Computed values

(-111) HfF4 surface, ligand transfer F* + AlCl(CH3)2 → Cl* + AlF(CH3)2, which hands Cl to a top Hf atom (originally bonded to 6 F), lateral cell area of 1.78 nm² by HSE06-D3(BJ)//r2SCAN+rVV10 (remark: not checked against measurements) → energy of the most strongly bound state found (relative to the separated reactants) -1.75 eV, reaction energy (from the most strongly bound state found to the separated products) 1.72 eV
ScF3(100) at its sixfold site, ligand transfer F* + HCl → Cl* + HF, which hands Cl to a top Sc atom (originally bonded to 6 F), 1.62 nm² cell by rev-vdW-DF2//r2SCAN+rVV10 (remark: not checked against measurements) → energy of the most strongly bound state found (relative to the separated reactants) -0.99 eV, reaction energy (from the most strongly bound state found to the separated products) 1.21 eV
fluorinated β-Ga2O3(010), with 11.6 F per nm², ligand transfer F* + SiH2Cl2 → Cl* + SiH2FCl, which hands Cl to a top Ga atom (originally bonded to 3 F and 2 O), 1.37 nm² cell by RPBE//r2SCAN+rVV10 (remark: not checked against measurements; the surface is metastable, as it has a lower form) → energy of the most strongly bound state found (relative to the separated reactants) -0.53 eV
GaF3(01-12) slab at its fivefold-coordinated site, ligand transfer F* + SiHCl(CH3)2 → H* + SiFCl(CH3)2, which hands H to a top Ga atom (originally bonded to 5 F), lateral cell area of 2.01 nm² by ωB97M-V//r2SCAN+rVV10 (remark: not checked against measurements) → energy of the most strongly bound state found (relative to the separated reactants) -1.45 eV, reaction energy (from the most strongly bound state found to the separated products) 1.33 eV
amorphous HfO2 surface with an F coverage of 6.7 nm⁻², ligand transfer F* + AlCl(CH3)2 → CH3* + AlFCl(CH3), which hands CH3 to a top Hf atom (originally bonded to 5 F and 1 O), lateral cell area of 1.19 nm² by ωB97M-V//r2SCAN+rVV10 (remark: not checked against measurements; one patch of a glass that a learned potential made; the surface is metastable, as it has a lower form) → energy of the most strongly bound state found (relative to the separated reactants) -2.19 eV, reaction energy (from the most strongly bound state found to the separated products) 2.50 eV